Calculated properties

The (100) surface of PtNiSi2 (Pmn21) (3.5 Å film) was studied in PBE (remark: doubtful: it includes the strain energy of another functional's geometry), where its E_surf equals 1.51 J/m2.

Within PBEsol, K5SrCaP3 (I-4m2) is found to have a calculated band gap of 0.39 eV.

GaVO3 (R32) was studied in PBEsol, where its density of states within about 0.4 eV of the Fermi energy equals 0.415 states/eV per atom, its spin polarization around the Fermi energy equals 98.28 % and its largest local magnetic moment (spin contribution) equals 1.826 μ_B.

Nitrogen at the boron position in Ti3B2Si (P6_3/mmc) (doped with 25% nitrogen) was studied in PBEsol, where its density of states within about 0.4 eV of the Fermi energy equals 0.471 states/eV per atom.

SiV2MoO10 (P-4) was studied in PBE+D3(BJ), where its compression modulus equals 36 GPa.

Within PBE, the (001) surface of rock-salt ZrN (Fm-3m) (9.2 Å film) is found to have a density of states within about 0.2 eV of the Fermi energy of 0.450 states/eV per atom.

AlLuLa2O6 (C2/m) was studied in HSE06@PBE, where its calculated band gap equals 5.98 eV.

Within PBE, InAl3P2Sb2 (Cm) is found to have a unit-cell parameter a of 13.98 Å, a b lattice parameter of 4.224 Å, a c-axis length of 7.296 Å, a theoretical density of 3.920 g/cm³, a mean nearest-neighbour (NN) spacing of 2.491 Å and an angle β between the conventional lattice vectors a and c of 99.73 deg.

A 2D form of RhTaTe2S2 was studied in r2SCAN+rVV10 (remark: doubtful: it includes the strain energy of another functional's geometry), where its formation energy equals -0.70 eV per atom.

Within r2SCAN+rVV10, a 2D form of FeMnP2Te6 (R3) (number of layers: 2) (remark: doubtful: it includes the strain energy of another functional's geometry) is found to have an energy of cleavage of 0.09 J/m2.

Within MACE-MPA-0 (machine-learned potential), the (10-11) surface of ilmenite-type NaNbO3 (R-3) (13.3 Å film) is found to have an E_surf of 0.61 J/m2.

Within PET-MAD-S 1.6 (machine-learned potential), BaSrTi2O6 (BST50) (Fm-3m) is found to have an atomic volume of 12.4 Å^3/atom.

Within PBE, Co3Mn3AsSb2 (P-62m) is found to have a magnetic moment of 1.06 μ_B/atom.

Within r2SCAN, the (001) surface of Na3SbS4 (I-43m) (10.7 Å film) is found to have a calculated min. direct gap of 2.588 eV.

The neutral copper interstitial in HgCs2GeCl6 (Amm2) (supercell of 30 atoms) was studied in PBEsol, where its largest displacement of a host atom equals 0.419 Å.

Within r2SCAN+rVV10, the neutral niobium vacancy in NbTa2Si6 (C222) (supercell of 36 atoms) is found to have a density of states within about 0.4 eV of the Fermi energy of 0.291 states/eV per atom.